Simulation summary

We ran r²SCAN on MnGaSi in No. 139 and found that its elastic constant C11 is 272 GPa, its elastic constant C12 is 107 GPa, its elastic constant C13 is 86.2 GPa, its elastic constant C33 is 277 GPa, its elastic constant C44 is 68.9 GPa and its elastic constant C66 is 142 GPa.